formula & symmetry & case & method & remark & isotropic ²⁹Si hyperfine coupling a [MHz] & axial ²⁹Si hyperfine coupling b (A∥ = a + 2b) [MHz] \\
\hline
diamond cubic silicon & Fd-3m & substitutional Cu atom (Cu$_{\mathrm{Si}}$), charge -2, spin 1/2, about Cs symmetry, nucleus: Si with 4 Si at 2.36 Å, 7.54 Å from the atom with the most spin, mean of 2 alike & HSE & the isotropic part lacks core polarization & -17.4 & -2.42 \\